Relaxed structures from a DFT study of these cases:
- an O vacancy with added 2 H near the interface of monoclinic HfO2(001) on amorphous SiO2
- an O vacancy near the interface of monoclinic HfO2(001) on amorphous SiO2

They can include metastable forms and reference structures, such as a clean host or a free molecule. Learned potentials proposed many of the starting structures, and made any amorphous part.

A periodic cell (H2Hf50O177Si39, charge +4), relaxed in r2SCAN:
268
Lattice="11.4649 0 0 0.1224 11.5557 0 0 0 26.6217" pbc="T T T"
O 0.541 4.076 0.027
O 10.491 1.839 0.084
O 2.902 8.643 0.071
O 7.955 8.833 0.09
O 3.447 11.32 0.075
O 1.219 6.723 0.23
O 6.149 4.157 0.315
O 2.792 2.293 0.5
O 9.651 5.29 0.521
O 0.605 9.302 0.5
O 7.454 0.261 0.609
Hf 5.69 11.389 0.615
O 5.514 7.006 0.696
Hf 3.603 6.782 0.867
Hf 10.011 9.009 0.941
Hf 0.787 2.239 1.18
Hf 7.769 4.495 1.226
Hf 9.136 0.78 1.363
Hf 4.715 3.184 1.351
Hf 0.139 5.577 1.546
Hf 2.413 10.099 1.512
Hf 6.844 7.998 1.641
O 1.189 0.31 1.762
O 8.313 2.688 1.817
O 3.623 4.925 1.753
O 5.86 9.73 1.879
O 10.647 7.355 2.008
O 5.48 1.464 2.372
O 10.142 10.694 2.406
O 0.916 3.776 2.523
O 7.762 6.172 2.464
O 3.291 8.35 2.554
O 10.82 1.753 2.728
O 8.625 8.674 2.716
O 6.316 4.034 2.846
O 3.853 10.969 2.771
O 1.64 6.264 2.857
O 3.529 2.851 3.203
O 10.312 5.107 3.217
O 8.14 0.548 3.27
O 1.251 9.736 3.264
O 5.879 7.571 3.466
Hf 7.162 2.286 3.646
Hf 2.638 4.627 3.649
Hf 0.344 11.554 3.607
Hf 9.505 6.964 3.673
Hf 4.839 9.345 3.699
Hf 3.996 1.061 3.976
Hf 10.861 3.359 4.103
Hf 6.334 5.702 4.143
Hf 1.777 7.935 4.084
Hf 8.684 10.302 4.058
O 1.948 0.804 4.395
O 8.859 3.033 4.532
O 4.336 5.38 4.5
O 6.667 10.015 4.463
O 11.231 7.558 4.576
O 5.876 1.321 5.043
O 1.304 3.645 5.088
O 8.225 5.931 5.134
O 10.556 10.544 5.053
O 3.651 8.249 5.153
O 11.15 1.47 5.341
O 4.377 10.725 5.337
O 2.076 6.092 5.43
O 8.947 8.393 5.384
O 6.619 3.807 5.452
O 3.61 2.086 5.882
O 10.503 4.418 5.937
O 1.373 8.988 5.92
O 8.293 11.326 5.92
O 5.964 6.653 6.043
Hf 1.613 1.754 6.211
Hf 6.298 10.974 6.238
Hf 8.509 4.071 6.329
Hf 3.947 6.384 6.333
Hf 10.863 8.648 6.29
Hf 9.914 0.421 6.666
Hf 5.323 2.762 6.68
Hf 0.783 5.078 6.718
Hf 3.114 9.667 6.689
Hf 7.705 7.361 6.755
O 2.127 11.456 7.023
O 6.752 9.158 7.15
O 8.982 2.243 7.165
O 4.421 4.577 7.174
O 11.337 6.886 7.249
O 6.238 1.073 7.674
O 1.671 3.386 7.7
O 10.883 10.297 7.66
O 8.572 5.685 7.806
O 4.008 7.99 7.776
O 4.787 10.55 7.914
O 0.104 1.311 7.969
O 7.047 3.629 8.148
O 2.455 5.943 8.064
O 9.357 8.219 8.059
O 8.808 0.072 8.541
O 4.272 2.449 8.513
O 2.015 9.33 8.533
O 11.112 4.705 8.56
O 6.64 7.046 8.707
Hf 1.102 11.132 8.816
Hf 7.935 1.855 8.885
Hf 3.372 4.252 8.934
Hf 5.653 8.832 8.905
Hf 10.261 6.529 8.994
Hf 4.739 0.617 9.197
Hf 0.236 2.931 9.268
Hf 9.387 9.828 9.329
Hf 2.499 7.572 9.412
Hf 7.106 5.256 9.454
O 2.713 0.332 9.611
O 7.391 9.546 9.814
O 9.654 2.473 9.891
O 5.119 4.877 9.952
O 0.517 7.102 9.963
O 11.236 10.21 10.209
O 6.582 0.897 10.3
O 2.046 3.245 10.288
O 4.408 7.789 10.407
O 8.988 5.46 10.475
O 5.09 10.277 10.507
O 0.468 1.092 10.662
O 2.846 5.678 10.673
O 9.671 8.025 10.78
O 7.406 3.4 10.877
O 4.323 1.715 10.987
O 11.308 4.054 11.097
O 2.067 8.802 11.162
O 8.95 11.09 11.244
Hf 2.393 1.296 11.404
Hf 9.402 3.72 11.43
O 6.709 6.284 11.513
Hf 7.021 10.547 11.544
Hf 4.699 6.029 11.629
Hf 0.132 8.164 11.738
Hf 6.001 2.29 11.784
Hf 10.781 11.454 11.793
Hf 3.776 9.536 11.897
Hf 1.583 4.637 11.995
Hf 8.328 7.233 12.306
O 2.832 11.188 12.321
O 7.529 8.949 12.538
O 5.109 3.966 12.633
O 1.395 6.826 12.747
O 11.105 9.811 12.737
O 2.56 2.956 12.8
O 7.262 1.183 12.982
O 9.726 1.865 12.963
O 10.333 6.729 13.042
O 3.953 7.768 13.011
O 5.458 10.767 13.021
O 3.295 5.394 13.318
O 0.529 0.701 13.469
O 0.322 4.495 13.547
O 9.099 4.512 13.475
O 4.74 1.73 13.575
Si 3.957 3.259 13.609
Si 2.732 6.892 13.679
H 0.295 1.587 13.795
Si 8.473 1.636 13.899
H 8.384 5.095 13.891
Si 10.55 5.381 13.995
Si 4.999 0.215 14.254
O 7.973 6.653 14.286
O 1.598 9.782 14.382
Si 0.735 11.132 14.721
O 3.738 3.48 15.146
O 3.863 11.241 15.06
O 2.387 7.387 15.173
O 10.668 10.855 15.179
O 6.179 0.389 15.338
O 8.223 1.881 15.435
O 9.143 8.692 15.411
O 10.508 5.308 15.58
Si 8.171 7.411 15.73
Si 1.737 8.78 15.696
O 1.409 0.313 15.92
Si 10.313 9.536 16.119
O 0.215 8.65 16.19
Si 6.807 1.484 16.346
O 6.762 7.866 16.329
O 5.934 2.842 16.438
Si 2.951 11.189 16.398
Si 4.516 3.67 16.554
O 4.691 5.258 16.7
O 2.654 9.62 16.734
O 8.842 6.544 16.938
Si 10.195 5.684 17.148
O 3.503 0.457 17.578
O 4.582 7.769 17.625
O 9.894 10.05 17.554
O 3.517 3.089 17.654
O 11.463 6.523 17.668
Si 6.115 8.316 17.75
O 7.122 0.827 17.758
O 6.404 9.9 17.827
Si 4.153 6.225 17.911
O 2.561 6.09 18.063
O 10.008 4.471 18.213
Si 3.08 1.769 18.473
O 1.497 1.706 18.704
Si 1.14 6.299 18.803
Si 6.988 11.085 18.77
O 6.698 7.647 19.112
Si 9.979 10.513 19.11
O 10.788 0.264 19.233
O 4.957 5.676 19.194
O 8.415 10.779 19.48
Si 10.715 4.241 19.705
O 0.688 5.002 19.654
O 1.223 7.616 19.698
Si 0.356 1.364 19.819
O 3.95 1.769 19.802
O 5.826 11.336 19.844
O 10.945 2.691 20.031
Si 6.163 6.395 20.006
O 10.681 9.343 19.972
O 7.395 5.401 20.265
Si 0.659 8.848 20.548
O 1.789 10.019 20.474
Si 4.779 0.753 20.746
O 9.815 4.832 20.905
O 1.117 0.881 21.175
O 5.495 6.784 21.436
Si 8.335 4.969 21.519
O 5.855 1.628 21.554
Si 2.16 11.149 21.596
O 3.755 11.495 21.576
O 5.254 4.148 21.945
O 7.774 3.54 22.103
O 0.474 8.418 22.094
Si 6.276 2.956 22.359
Si 5.055 5.657 22.519
O 8.295 6.145 22.659
O 3.557 5.776 23.05
O 1.684 10.549 23.042
Si 0.717 9.277 23.437
O 6.002 5.802 23.827
O 6.092 2.478 23.907
Si 7.399 6.567 23.96
O 10.765 9.762 24.018
O 7.139 8.137 24.227
O 10.135 0.68 24.313
O 1.722 4.657 24.338
O 11.23 2.979 24.386
Si 3.234 5.151 24.513
O 8.269 10.416 24.497
O 3.549 1.419 24.568
O 1.337 8.337 24.595
O 10.726 5.5 24.742
Si 9.797 10.761 24.804
Si 4.827 2.422 24.882
O 4.15 3.877 24.95
Si 0.34 4.347 25.029
Si 11.089 1.609 25.176
O 8.147 5.999 25.294
Si 7.28 9.382 25.259
O 1.129 1.084 25.668
O 3.467 6.221 25.652
O 5.941 10.155 25.701
Si 9.688 6.193 25.755
Si 2.767 1.092 25.948
O 10.156 7.697 26.018
Si 1.399 8.197 26.186
O 5.226 1.815 26.363
O 9.964 10.777 26.433

A periodic cell (H2Hf50O177Si39), relaxed in r2SCAN:
268
Lattice="11.4649 0 0 0.1224 11.5557 0 0 0 26.6217" pbc="T T T"
O 10.494 1.846 0.107
O 0.537 4.092 0.056
O 2.884 8.657 0.102
O 7.936 8.848 0.119
O 3.449 11.331 0.094
O 1.177 6.743 0.213
O 6.139 4.176 0.307
O 2.775 2.305 0.512
O 9.644 5.304 0.542
O 0.586 9.319 0.522
O 7.452 0.26 0.624
Hf 5.677 11.414 0.683
O 5.459 7.02 0.758
Hf 3.548 6.791 0.952
Hf 9.992 9.027 0.982
Hf 0.778 2.244 1.229
Hf 7.748 4.505 1.244
Hf 9.121 0.8 1.406
Hf 4.715 3.202 1.39
Hf 0.129 5.594 1.59
Hf 2.402 10.109 1.559
Hf 6.816 8.003 1.686
O 1.186 0.326 1.784
O 8.3 2.699 1.807
O 3.6 4.911 1.756
O 5.84 9.739 1.889
O 10.626 7.365 2.009
O 5.463 1.456 2.363
O 10.124 10.701 2.405
O 0.904 3.782 2.55
O 7.741 6.176 2.469
O 3.28 8.361 2.575
O 10.807 1.758 2.748
O 8.607 8.681 2.729
O 6.286 4.032 2.828
O 1.664 6.282 2.835
O 3.846 10.976 2.788
O 3.531 2.863 3.233
O 10.323 5.129 3.243
O 8.136 0.571 3.289
O 1.239 9.747 3.281
O 5.879 7.591 3.503
Hf 0.203 0.013 3.664
Hf 7.133 2.304 3.69
Hf 2.608 4.629 3.708
Hf 9.485 6.98 3.718
Hf 4.823 9.36 3.756
Hf 3.963 1.065 4.033
Hf 1.762 7.943 4.138
Hf 8.657 10.313 4.103
Hf 10.849 3.364 4.163
Hf 6.308 5.699 4.18
O 1.926 0.794 4.421
O 8.843 3.055 4.506
O 4.31 5.4 4.483
O 6.642 10.045 4.456
O 11.216 7.569 4.573
O 5.853 1.327 5.032
O 1.299 3.647 5.11
O 8.211 5.938 5.124
O 10.539 10.56 5.059
O 3.635 8.261 5.167
O 11.139 1.479 5.351
O 6.588 3.792 5.396
O 2.051 6.089 5.428
O 8.935 8.396 5.381
O 4.359 10.736 5.357
O 3.581 2.058 5.91
O 1.347 8.985 5.931
O 8.267 11.302 5.933
O 10.485 4.387 5.974
O 5.944 6.598 6.062
Hf 1.58 1.741 6.299
Hf 6.266 10.967 6.301
Hf 8.466 4.061 6.357
Hf 3.914 6.367 6.387
Hf 10.836 8.627 6.352
Hf 9.889 0.423 6.72
Hf 5.303 2.759 6.719
Hf 0.76 5.07 6.798
Hf 7.689 7.352 6.797
Hf 3.086 9.668 6.756
O 8.941 2.235 7.123
O 6.692 9.125 7.1
O 2.124 11.46 7.068
O 4.352 4.544 7.152
O 11.303 6.864 7.242
O 6.186 1.058 7.646
O 1.638 3.356 7.725
O 10.866 10.279 7.67
O 8.562 5.655 7.78
O 3.982 7.967 7.773
O 4.762 10.526 7.94
O 0.082 1.293 7.972
O 7 3.631 8.017
O 9.334 8.198 8.038
O 2.431 5.924 8.054
O 8.808 0.089 8.521
O 4.252 2.439 8.546
O 1.985 9.312 8.525
O 11.144 4.715 8.637
O 6.65 7.035 8.697
Hf 7.89 1.873 8.91
Hf 5.649 8.812 8.948
Hf 1.054 11.121 8.916
Hf 3.307 4.219 8.988
Hf 10.215 6.523 9.079
Hf 4.668 0.606 9.28
Hf 0.152 2.896 9.381
Hf 9.373 9.837 9.366
Hf 7.089 5.21 9.451
Hf 2.479 7.566 9.46
O 2.67 0.26 9.699
O 7.372 9.55 9.719
O 9.622 2.475 9.838
O 5.08 4.888 9.879
O 0.516 7.101 9.935
O 6.541 0.851 10.216
O 2.011 3.183 10.325
O 11.242 10.128 10.257
O 8.94 5.425 10.422
O 4.415 7.734 10.391
O 5.104 10.237 10.515
O 0.411 1.001 10.601
O 7.336 3.284 10.575
O 2.807 5.616 10.652
O 9.673 7.944 10.729
O 4.285 1.617 11.085
O 2.099 8.845 11.122
O 8.946 10.978 11.109
O 11.237 3.884 11.269
Hf 2.27 1.223 11.55
O 6.693 6.115 11.546
Hf 9.225 3.604 11.586
Hf 4.686 5.939 11.637
Hf 7.04 10.488 11.587
Hf 0.104 8.242 11.726
Hf 6.084 2.197 11.796
Hf 3.826 9.499 11.914
Hf 10.689 11.489 11.926
Hf 1.548 4.602 12.051
Hf 8.39 7.051 12.357
O 7.519 8.781 12.367
O 2.968 11.162 12.401
O 4.982 3.858 12.514
O 1.449 6.908 12.631
O 7.221 0.768 12.742
O 11.011 9.784 12.782
O 2.512 2.897 12.873
O 4.013 7.735 12.995
O 7.522 3.11 13.138
O 9.31 4.857 13.142
O 10.444 7.005 13.137
O 5.459 10.547 13.067
O 0.588 0.692 13.229
O 3.281 5.415 13.282
Si 8.588 1.466 13.514
H 9.298 0.051 13.59
O 4.735 1.586 13.629
Si 3.974 3.095 13.567
Si 2.731 6.911 13.614
O 0.464 4.77 13.668
H 7.555 3.839 13.769
Si 10.557 5.541 13.945
Si 5.061 0.053 14.258
O 8.052 6.892 14.348
O 1.648 9.856 14.306
Si 0.881 11.321 14.541
O 3.889 3.544 15.071
O 2.386 7.435 15.106
O 8.325 1.707 15.166
O 4.042 10.964 15.169
O 6.246 0.281 15.307
O 10.922 11.011 15.268
O 10.372 5.335 15.543
O 9.022 9.076 15.466
Si 1.651 8.811 15.562
O 1.669 0.49 15.692
Si 8.249 7.657 15.742
O 0.104 8.557 15.928
Si 10.396 9.688 16.037
Si 7.021 1.435 16.119
O 6.105 2.799 16.304
O 6.803 7.884 16.405
Si 2.971 11.137 16.353
Si 4.694 3.612 16.46
O 2.425 9.64 16.738
O 4.833 5.197 16.752
O 9.056 6.904 16.967
Si 10.258 5.831 17.075
O 3.678 2.979 17.53
O 0.19 6.505 17.535
O 3.471 0.337 17.628
O 7.273 0.833 17.612
O 10.187 10.081 17.571
O 4.615 7.747 17.654
Si 6.13 8.357 17.78
O 6.387 9.942 17.847
Si 4.248 6.18 17.913
O 2.668 6.02 18.129
O 10.002 4.687 18.238
Si 3.139 1.738 18.389
O 1.552 1.802 18.654
Si 7.077 11.165 18.658
Si 1.223 6.347 18.758
Si 10.079 10.575 19.085
O 5.032 5.684 19.238
O 6.693 7.732 19.186
O 10.835 0.358 19.284
O 8.493 10.8 19.381
O 1.274 7.707 19.61
Si 10.727 4.365 19.689
O 0.688 5.143 19.699
Si 0.425 1.472 19.779
O 3.969 1.8 19.757
O 5.964 11.482 19.786
O 11.012 2.807 19.97
O 10.736 9.438 20.041
Si 6.185 6.461 20.051
O 7.429 5.486 20.328
O 1.856 10.086 20.446
Si 0.732 8.908 20.517
Si 4.842 0.815 20.683
O 9.832 4.856 20.952
O 1.211 0.978 21.132
O 5.491 6.835 21.48
O 3.833 11.528 21.528
O 5.863 1.704 21.552
Si 8.36 5.024 21.567
Si 2.225 11.224 21.554
O 5.237 4.199 21.97
O 0.597 8.453 22.071
O 7.766 3.606 22.152
Si 6.265 3.013 22.384
Si 5.048 5.704 22.554
O 8.321 6.194 22.716
O 1.728 10.622 23.002
O 3.555 5.835 23.097
Si 0.769 9.341 23.411
O 6.072 2.511 23.922
O 6.011 5.821 23.851
O 10.794 9.82 23.948
Si 7.398 6.601 24.005
O 10.126 0.705 24.332
O 7.11 8.163 24.267
O 11.249 2.987 24.418
O 1.704 4.708 24.358
O 8.288 10.403 24.497
O 3.536 1.44 24.589
Si 3.219 5.194 24.556
O 1.354 8.423 24.606
O 10.699 5.5 24.765
Si 9.816 10.764 24.802
Si 4.81 2.447 24.908
O 4.129 3.902 24.941
Si 0.334 4.367 25.068
Si 11.094 1.614 25.207
O 8.135 6.023 25.335
Si 7.274 9.415 25.299
O 1.127 1.063 25.667
O 3.454 6.245 25.704
O 5.944 10.208 25.716
Si 9.682 6.217 25.79
Si 2.76 1.099 25.976
O 10.136 7.729 26.009
Si 1.385 8.228 26.203
O 5.215 1.841 26.377
O 9.978 10.769 26.422

A periodic cell (H2Hf50O177Si39, charge +3, net moment 1 μB), relaxed in r2SCAN:
268
Lattice="11.4649 0 0 0.1224 11.5557 0 0 0 26.6217" pbc="T T T"
O 0.543 4.086 0.044
O 10.501 1.847 0.099
O 2.913 8.654 0.094
O 7.959 8.829 0.091
O 3.456 11.332 0.079
O 1.222 6.734 0.245
O 6.171 4.167 0.32
O 2.801 2.306 0.507
O 9.65 5.31 0.514
O 0.612 9.313 0.521
O 7.466 0.263 0.617
Hf 5.701 11.397 0.623
O 5.513 7.01 0.717
Hf 3.602 6.79 0.903
Hf 10.017 9.018 0.956
Hf 0.797 2.249 1.197
Hf 7.784 4.503 1.242
Hf 9.145 0.789 1.379
Hf 4.732 3.195 1.36
Hf 2.423 10.113 1.53
Hf 0.143 5.588 1.563
Hf 6.848 8.005 1.653
O 1.199 0.322 1.77
O 8.325 2.695 1.821
O 3.633 4.927 1.761
O 5.864 9.737 1.879
O 10.651 7.364 2.015
O 5.488 1.47 2.368
O 10.151 10.702 2.414
O 0.924 3.787 2.535
O 7.769 6.182 2.475
O 3.3 8.36 2.568
O 10.83 1.763 2.739
O 8.631 8.684 2.722
O 6.322 4.041 2.85
O 3.865 10.98 2.777
O 1.657 6.275 2.857
O 3.544 2.864 3.211
O 10.319 5.119 3.223
O 8.152 0.561 3.279
O 1.264 9.751 3.277
O 5.891 7.585 3.478
Hf 0.231 0.012 3.626
Hf 7.171 2.299 3.661
Hf 2.645 4.637 3.667
Hf 9.511 6.978 3.692
Hf 4.848 9.358 3.714
Hf 4.003 1.073 3.987
Hf 10.87 3.37 4.122
Hf 1.784 7.946 4.101
Hf 8.694 10.313 4.071
Hf 6.342 5.712 4.158
O 1.956 0.818 4.4
O 8.867 3.054 4.529
O 4.343 5.399 4.498
O 6.675 10.031 4.46
O 11.238 7.568 4.583
O 5.883 1.335 5.037
O 1.315 3.66 5.094
O 8.236 5.946 5.142
O 10.567 10.56 5.059
O 3.66 8.265 5.159
O 11.161 1.485 5.347
O 4.386 10.739 5.341
O 6.627 3.82 5.447
O 2.084 6.106 5.431
O 8.958 8.406 5.391
O 3.617 2.093 5.888
O 1.379 8.993 5.928
O 8.3 11.33 5.921
O 10.512 4.424 5.951
O 5.974 6.657 6.052
Hf 1.619 1.765 6.231
Hf 6.306 10.981 6.25
Hf 8.513 4.084 6.344
Hf 3.953 6.402 6.346
Hf 10.869 8.654 6.314
Hf 9.92 0.431 6.677
Hf 5.331 2.777 6.684
Hf 0.789 5.099 6.737
Hf 3.119 9.682 6.703
Hf 7.716 7.371 6.776
O 2.13 11.467 7.024
O 8.978 2.249 7.14
O 6.755 9.164 7.144
O 4.422 4.588 7.163
O 11.342 6.9 7.261
O 6.237 1.085 7.651
O 1.676 3.399 7.699
O 10.893 10.307 7.665
O 8.587 5.689 7.815
O 4.013 8.003 7.776
O 4.798 10.556 7.917
O 0.114 1.323 7.974
O 7.057 3.644 8.134
O 2.463 5.96 8.057
O 9.362 8.227 8.071
O 8.82 0.093 8.527
O 4.284 2.468 8.516
O 2.018 9.347 8.53
O 11.141 4.736 8.584
O 6.659 7.058 8.712
Hf 1.096 11.14 8.838
Hf 7.944 1.876 8.886
Hf 3.384 4.271 8.937
Hf 5.669 8.845 8.924
Hf 10.262 6.549 9.038
Hf 4.752 0.63 9.191
Hf 0.238 2.949 9.281
Hf 2.504 7.592 9.423
Hf 9.384 9.854 9.353
Hf 7.134 5.265 9.471
O 2.717 0.349 9.601
O 9.669 2.508 9.837
O 7.384 9.569 9.81
O 5.13 4.899 9.934
O 0.525 7.129 9.978
O 6.591 0.908 10.246
O 11.243 10.235 10.229
O 2.063 3.263 10.281
O 4.418 7.805 10.399
O 8.995 5.487 10.497
O 5.095 10.304 10.516
O 0.466 1.12 10.679
O 2.853 5.697 10.653
O 9.689 8.051 10.785
O 7.42 3.392 10.854
O 4.353 1.697 10.994
O 11.316 4.035 11.133
O 2.076 8.839 11.145
O 8.955 11.049 11.181
Hf 2.407 1.315 11.386
Hf 9.406 3.659 11.474
O 6.716 6.285 11.505
Hf 4.715 6.037 11.619
Hf 7.016 10.566 11.589
Hf 0.145 8.24 11.748
Hf 6.049 2.252 11.79
Hf 10.736 11.532 11.82
Hf 3.781 9.572 11.905
Hf 1.603 4.659 11.989
Hf 8.352 7.218 12.304
O 2.796 11.216 12.328
O 7.542 8.937 12.521
O 5.124 3.942 12.613
O 1.424 6.885 12.731
O 9.549 1.924 12.751
O 2.57 2.958 12.792
O 11.143 9.896 12.763
O 7.188 0.935 12.854
O 3.984 7.792 12.989
O 10.372 6.847 13.079
O 5.38 10.672 13.052
O 3.322 5.422 13.272
O 9.194 4.62 13.422
O 0.404 0.69 13.555
O 4.758 1.706 13.565
Si 3.985 3.225 13.585
O 0.39 4.598 13.565
Si 2.764 6.914 13.651
Si 8.524 1.163 13.816
H 0.348 1.578 13.942
H 8.44 5.101 13.886
Si 10.598 5.47 13.987
Si 4.971 0.182 14.247
O 7.929 6.629 14.271
O 1.605 9.72 14.39
Si 0.677 11.039 14.723
O 3.794 11.303 15.041
O 3.745 3.5 15.11
O 8.107 1.89 15.225
O 2.471 7.36 15.171
O 6.132 0.323 15.34
O 10.673 10.688 15.281
O 9.216 8.5 15.513
O 10.547 5.383 15.576
Si 8.132 7.305 15.749
Si 1.798 8.735 15.707
O 1.345 0.25 15.924
Si 6.83 1.483 16.237
O 0.305 8.531 16.249
Si 10.372 9.37 16.204
O 6.747 7.851 16.328
O 5.904 2.81 16.426
Si 2.912 11.19 16.388
Si 4.504 3.656 16.532
O 4.657 5.245 16.722
O 2.701 9.608 16.727
O 8.691 6.327 16.934
Si 10.126 5.609 17.144
O 3.448 0.451 17.585
O 3.47 3.084 17.61
O 4.545 7.764 17.601
O 9.941 9.855 17.647
O 7.176 0.818 17.658
Si 6.079 8.315 17.731
O 11.293 6.525 17.77
O 6.381 9.896 17.807
Si 4.08 6.231 17.897
O 2.472 6.132 18.02
O 10.018 4.341 18.159
Si 3.04 1.78 18.45
O 1.457 1.728 18.694
Si 6.994 11.114 18.691
Si 1.058 6.285 18.805
O 6.641 7.645 19.104
Si 9.969 10.469 19.143
O 10.787 0.224 19.202
O 4.846 5.709 19.218
O 8.401 10.787 19.442
O 0.667 4.944 19.625
Si 10.693 4.18 19.671
O 1.148 7.577 19.735
Si 0.335 1.333 19.806
O 3.909 1.8 19.785
O 5.832 11.411 19.76
Si 6.093 6.4 19.994
O 10.911 2.644 20.069
O 10.642 9.364 20.111
O 7.321 5.389 20.234
O 1.789 9.967 20.479
Si 0.635 8.82 20.595
Si 4.767 0.775 20.692
O 9.763 4.825 20.825
O 1.114 0.839 21.148
O 5.47 6.796 21.443
O 5.821 1.643 21.538
Si 8.295 4.972 21.466
O 3.764 11.475 21.516
Si 2.172 11.12 21.57
O 5.225 4.159 21.959
O 7.748 3.548 22.074
O 0.502 8.386 22.144
Si 6.252 2.963 22.347
Si 5.045 5.671 22.532
O 8.28 6.156 22.601
O 1.718 10.542 23.035
O 3.556 5.8 23.084
Si 0.747 9.283 23.459
O 6.016 5.815 23.822
O 6.092 2.476 23.895
Si 7.415 6.581 23.925
O 10.798 9.787 24.03
O 7.152 8.149 24.211
O 10.138 0.695 24.327
O 11.224 2.995 24.404
O 1.746 4.632 24.363
Si 3.247 5.159 24.543
O 8.291 10.415 24.501
O 3.554 1.438 24.575
O 1.363 8.354 24.622
O 10.765 5.528 24.75
Si 9.814 10.77 24.816
Si 4.839 2.43 24.888
O 4.18 3.893 24.965
Si 0.354 4.356 25.047
Si 11.095 1.622 25.191
O 8.184 6.014 25.244
Si 7.292 9.384 25.26
O 1.137 1.097 25.671
O 3.467 6.227 25.683
Si 9.706 6.214 25.749
O 5.957 10.166 25.7
Si 2.774 1.105 25.957
O 10.169 7.718 26.019
Si 1.41 8.209 26.212
O 5.242 1.823 26.364
O 9.975 10.784 26.444
